First-principles data

WMo3N4 (P-6m2) (+3% uniaxial strain along [1-100], other dimensions held) was studied in SevenNet-0 (machine-learned potential), where its elastic strain energy equals 13.09 meV atom⁻¹ and its tension-positive uniaxial stress equals 13.25 GPa.

monoclinic AgNi2Pt6Fe3 (C2/m) (-2.4% biaxial strain in the (010) plane) was studied in EAM (force field), where its elastic strain energy equals 13.90 meV atom⁻¹ and its mean in-plane normal stress in the tension-positive convention equals -6.909 GPa.

monoclinic ScAlO3 (scandium orthoaluminate) (C2/m) (+3% biaxial strain in the (001) plane) was studied in PET-OMat-S (machine-learned potential), where its elastic strain energy equals 19.94 meV atom⁻¹ and its mean in-plane normal stress in the tension-positive convention equals 8.802 GPa.

tetragonal ordered Mg0.25Zn0.75O (I-42m) (+2.4% biaxial strain in the (001) plane, other dimensions held) was studied in rigid-ion Morse (force field), where its elastic strain energy equals 11.70 meV atom⁻¹ and its mean in-plane normal stress in the tension-positive convention equals 6.265 GPa.

monoclinic GeSi2 (Cm) (+1.5% biaxial strain in the (001) plane, other dimensions held) was studied in GFN1-xTB (tight binding), where its elastic strain energy equals 5.581 meV atom⁻¹ and its mean in-plane normal stress in the tension-positive convention equals 2.517 GPa.

W3Ge2Si4 (Cm) (+1.5% biaxial strain in the (100) plane) was studied in r²SCAN, where its elastic strain energy equals 10.09 meV atom⁻¹ and its mean in-plane normal stress in the tension-positive convention equals 7.629 GPa.

Within PET-OMAD-S (machine-learned potential), MgCdHf2O6 (R3) (+3.38% shear strain between [0001] and [11-20]) is found to have an elastic strain energy of 2.156 meV atom⁻¹ and a shearing stress of 1.679 GPa.

cubic barium metatitanate (Pm-3m) (+3% biaxial strain in the (001) plane) was studied in rigid-ion Morse (force field), where its elastic strain energy equals 13.69 meV atom⁻¹ and its mean in-plane normal stress in the tension-positive convention equals 5.479 GPa.

Within RPBE+D3, trigonal ordered GaTe0.25Se0.75 (P3m1) (-3% biaxial strain in the (0001) plane) is found to have an elastic strain energy of 16.44 meV atom⁻¹ and a mean in-plane normal stress in the tension-positive convention of -3.369 GPa.

Within PBE, Au7Cu3 (C2) (+1.5% biaxial strain in the (100) plane) (remark: doubtful) is found to have an elastic strain energy of 1.938 meV atom⁻¹.

Within MACE-MPA-0 (machine-learned potential), trigonal CrMoW2N4 (P-3m1) (+1.5% uniaxial strain along [11-20]) is found to have an elastic strain energy of 2.944 meV atom⁻¹ and a tension-positive uniaxial stress of 6.329 GPa.

Within PBE, YScTa2O8 (C2) (+1.5% biaxial strain in the (001) plane, other dimensions held) is found to have an elastic strain energy of 4.670 meV atom⁻¹ and a mean in-plane normal stress in the tension-positive convention of 4.632 GPa.